Calculated properties

an N DB with two Si back bonds near the Si3N4/Al0.25Ga0.75N interfaces on the polar faces (2.4 Å into the amorphous Si3N4 from interface 2, the N face, (000-1), of Al0.25Ga0.75N against Si3N4, total charge 0, reaction: N-H + H′2 → N-H′ + HH′) was studied in HISS (remark: one path at one site in one model; an end point may not be fully relaxed; the path dips below its end; not checked against measurements), where its energy of the final state relative to the neutral passivated site alone and H2 in the gas equals 0.33 eV.